Simulation summary

Task: estimate the HSE06 result for the (100) LiSr2RuO6 surface (I4/m) (10.9 Å thick).
Answer: largest spin moment on one atom 1.171 μB

Task: estimate the PET-OMAD-S (machine-learned potential) result for Pt3Ag5 (P4/mmm).
Answer: volume 16 Å³ per atom